| Formula | System | Theory | Result |
|---|---|---|---|
| gas-phase reaction RuHF2 → RuF + HF | - | PBE0-D3(BJ) | magnitude of the transition state's imaginary frequency 896 cm-1; Ru-H distance in the transition state (breaking bond) 1.717 Å; Ru-F distance in the transition state (breaking bond) 2.063 Å; F-H distance in the transition state (forming bond) 1.157 Å |
| gas-phase reaction BH3 + H2O → BH2(OH) + H2 | - | PBE0-D3(BJ) | magnitude of the transition state's imaginary frequency 1343 cm-1; O-H distance in the transition state (breaking bond) 1.263 Å; B-H distance in the transition state (breaking bond) 1.333 Å; H-H distance in the transition state (forming bond) 1.027 Å; B-O distance in the transition state (forming bond) 1.578 Å |
| gas-phase reaction Co(Me-amd)3 + H2O → Co(OH)(Me-amd)2 + HMe-amd | Me-amd: N,N'-dimethylacetamidinato | PBE0-D3(BJ) | magnitude of the transition state's imaginary frequency 112 cm-1; O-H distance in the transition state (breaking bond) 1.006 Å; Co-N distance in the transition state (breaking bond) 2.794 Å; N-H distance in the transition state (forming bond) 1.641 Å; Co-O distance in the transition state (forming bond) 2.890 Å |
| gas-phase reaction SiCl3(NHiPr) → SiHCl3 + HN=CMe2 | - | PBE0-D3(BJ) | magnitude of the transition state's imaginary frequency 489 cm-1; C-H distance in the transition state (breaking bond) 1.908 Å; Si-N distance in the transition state (breaking bond) 1.825 Å; Si-H distance in the transition state (forming bond) 1.577 Å |
| gas-phase reaction AlMe2Cl + H2O → AlMeCl(OH) + CH4 | - | PBE0-D3(BJ) | magnitude of the transition state's imaginary frequency 1257 cm-1; O-H distance in the transition state (breaking bond) 1.200 Å; Al-C distance in the transition state (breaking bond) 2.109 Å; C-H distance in the transition state (forming bond) 1.472 Å; Al-O distance in the transition state (forming bond) 1.859 Å |
| the gas-phase reaction BH2(NHMe) → BH3 + HN=CH2 | - | PBE0-D3(BJ) | magnitude of the transition state's imaginary frequency 434 cm-1; C-H distance in the transition state (breaking bond) 2.167 Å; B-N distance in the transition state (breaking bond) 1.711 Å; B-H distance in the transition state (forming bond) 1.232 Å |
| gas-phase reaction BaEt2 → BaHEt + C2H4 | - | PBE0-D3(BJ) | magnitude of the transition state's imaginary frequency 235 cm-1; C-H distance in the transition state (breaking bond) 2.120 Å; Ba-C distance in the transition state (breaking bond) 2.944 Å; Ba-H distance in the transition state (forming bond) 2.291 Å |
| gas-phase reaction TiCl4 + H2S → TiCl3(SH) + HCl | - | PBE0-D3(BJ) | magnitude of the transition state's imaginary frequency 328 cm-1; S-H distance in the transition state (breaking bond) 1.728 Å; Ti-Cl distance in the transition state (breaking bond) 2.654 Å; Cl-H distance in the transition state (forming bond) 1.463 Å; Ti-S distance in the transition state (forming bond) 2.444 Å |
| the gas-phase reaction GeH3Cl → GeH2 + HCl | - | PBE0-D3(BJ) | magnitude of the transition state's imaginary frequency 804 cm-1; Ge-H distance in the transition state (breaking bond) 1.703 Å; Ge-Cl distance in the transition state (breaking bond) 2.562 Å; Cl-H distance in the transition state (forming bond) 1.540 Å |
| gas-phase reaction SbH2(NMe2) → SbH + HNMe2 | - | PBE0-D3(BJ) | magnitude of the transition state's imaginary frequency 1450 cm-1; Sb-H distance in the transition state (breaking bond) 1.804 Å; Sb-N distance in the transition state (breaking bond) 2.191 Å; N-H distance in the transition state (forming bond) 1.505 Å |
| gas-phase reaction MoMe6 + H2O → MoMe5(OH) + CH4 | - | PBE0-D3(BJ) | magnitude of the transition state's imaginary frequency 1269 cm-1; O-H distance in the transition state (breaking bond) 1.245 Å; Mo-C distance in the transition state (breaking bond) 2.464 Å; C-H distance in the transition state (forming bond) 1.366 Å; Mo-O distance in the transition state (forming bond) 2.187 Å |
| gas-phase reaction SbH3 + H2O → SbH2(OH) + H2 | - | PBE0-D3(BJ) | magnitude of the transition state's imaginary frequency 1357 cm-1; O-H distance in the transition state (breaking bond) 1.166 Å; Sb-H distance in the transition state (breaking bond) 2.132 Å; H-H distance in the transition state (forming bond) 1.080 Å; Sb-O distance in the transition state (forming bond) 2.181 Å |
| gas-phase reaction Sn(OEt)4 → Sn(OH)(OEt)3 + C2H4 | - | PBE0-D3(BJ) | magnitude of the transition state's imaginary frequency 1887 cm-1; C-H distance in the transition state (breaking bond) 1.389 Å; O-C distance in the transition state (breaking bond) 1.893 Å; O-H distance in the transition state (forming bond) 1.262 Å |
| gas-phase reaction SiMe2(OMe)2 + HF → SiMeF(OMe)2 + CH4 | - | PBE0-D3(BJ) | magnitude of the transition state's imaginary frequency 834 cm-1; F-H distance in the transition state (breaking bond) 1.223 Å; Si-C distance in the transition state (breaking bond) 2.134 Å; C-H distance in the transition state (forming bond) 1.299 Å; Si-F distance in the transition state (forming bond) 2.046 Å |
| gas-phase reaction Te(tBu)2 + NH3 → Te(tBu)(NH2) + isobutane | - | PBE0-D3(BJ) | magnitude of the transition state's imaginary frequency 1296 cm-1; N-H distance in the transition state (breaking bond) 1.172 Å; Te-C distance in the transition state (breaking bond) 2.797 Å; C-H distance in the transition state (forming bond) 1.579 Å; Te-N distance in the transition state (forming bond) 2.168 Å |
| gas-phase reaction NbH(NMe2)4 → Nb(NMe2)3 + HNMe2 | - | PBE0-D3(BJ) | magnitude of the transition state's imaginary frequency 932 cm-1; Nb-H distance in the transition state (breaking bond) 1.891 Å; Nb-N distance in the transition state (breaking bond) 2.164 Å; N-H distance in the transition state (forming bond) 1.255 Å |
| gas-phase reaction IrCp(chd) + NH3 → Ir(NH2)(chd) + CpH | chd: 1,3-cyclohexadiene | PBE0-D3(BJ) | magnitude of the transition state's imaginary frequency 1218 cm-1; N-H distance in the transition state (breaking bond) 1.383 Å; Ir-C distance in the transition state (breaking bond) 3.060 Å; C-H distance in the transition state (forming bond) 1.323 Å; Ir-N distance in the transition state (forming bond) 2.037 Å |
| the gas-phase reaction AlHMe2 + HF → AlMe2F + H2 | - | ωB97M-V | magnitude of the transition state's imaginary frequency 431 cm-1; F-H distance in the transition state (breaking bond) 1.033 Å; Al-H distance in the transition state (breaking bond) 1.699 Å; H-H distance in the transition state (forming bond) 1.266 Å; Al-F distance in the transition state (forming bond) 2.002 Å |
| gas-phase reaction CH3N(CH3)CH2CH2NCH2 → HN(CH3)2 + CH2CHNCH2 | - | PBE0-D3(BJ) | magnitude of the transition state's imaginary frequency 1396 cm-1; C-H distance in the transition state (breaking bond) 1.622 Å; C-N distance in the transition state (breaking bond) 1.524 Å; N-H distance in the transition state (forming bond) 1.206 Å |
| gas-phase reaction Si(OEt)4 + NH3 → Si(NH2)(OEt)3 + EtOH | - | PBE0-D3(BJ) | magnitude of the transition state's imaginary frequency 1100 cm-1; N-H distance in the transition state (breaking bond) 1.260 Å; Si-O distance in the transition state (breaking bond) 1.972 Å; O-H distance in the transition state (forming bond) 1.212 Å; Si-N distance in the transition state (forming bond) 1.866 Å |
| gas-phase reaction HfCl3(OMe) → HfHCl3 + HCHO | - | PBE0-D3(BJ) | magnitude of the transition state's imaginary frequency 287 cm-1; C-H distance in the transition state (breaking bond) 2.327 Å; Hf-O distance in the transition state (breaking bond) 2.299 Å; Hf-H distance in the transition state (forming bond) 1.855 Å |
| gas-phase reaction IrF5 + H2 → IrHF4 + HF | - | PBE0-D3(BJ) | magnitude of the transition state's imaginary frequency 1167 cm-1; H-H distance in the transition state (breaking bond) 1.023 Å; Ir-F distance in the transition state (breaking bond) 2.012 Å; F-H distance in the transition state (forming bond) 1.296 Å; Ir-H distance in the transition state (forming bond) 1.729 Å |
| gas-phase reaction AlHMe2 + NH3 → AlHMe(NH2) + CH4 | - | PBE0-D3(BJ) | magnitude of the transition state's imaginary frequency 1434 cm-1; N-H distance in the transition state (breaking bond) 1.338 Å; Al-C distance in the transition state (breaking bond) 2.172 Å; C-H distance in the transition state (forming bond) 1.424 Å; Al-N distance in the transition state (forming bond) 1.915 Å |
| the gas-phase reaction B(OtBu)3 + NH3 → B(NH2)(OtBu)2 + tBuOH | - | PBE0-D3(BJ) | magnitude of the transition state's imaginary frequency 1239 cm-1; N-H distance in the transition state (breaking bond) 1.343 Å; B-O distance in the transition state (breaking bond) 1.633 Å; O-H distance in the transition state (forming bond) 1.162 Å; B-N distance in the transition state (forming bond) 1.598 Å |